r2SCAN meta-GGA predicts that Na2Ti3O7-type Li2Ti3O7 has a highest phonon frequency ω_max of 967 cm-1, a highest LO phonon frequency at Γ of 967 cm-1, an average phonon frequency ⟨ω⟩ of 399 cm-1, a Debye temperature θD from the average phonon frequency of 765 K, a maximum phonon gap of 0 cm-1 and a vibrational zero-point energy of 74.2 meV per atom.